Simulation summary

crystal & symmetry & system & theory & result \\
\hline
wurtzite MgO & P63mc & on the lattice of ZnO & WC & hole effective mass (harmonic mean over directions) 1.048 m₀ \\
indium gallium phosphide (InGa4P5) & Imm2, orthorhombic & +1.5% strain applied along the [100] axis & SevenNet-0 (machine-learned potential) & average volume per atom 22 Å3/atom \\
LiHg2 & P6/mmm & - & LDA & DOS within ~0.2 eV of E_F 0.306 states/eV per atom \\
Sn2GeSiO8 & Pm & -1.5% biaxial strain in the (001) plane & SevenNet-l3i5 (machine-learned potential) & average volume per atom 11 Å3/atom \\